Calculations on Rb5Cs3Te4 [Pm] with DFT (r2SCAN) yield an average bond length from Cs to its 4 closest atoms of 3.827 Å and an average bond length from Rb to its 4 closest atoms of 3.793 Å.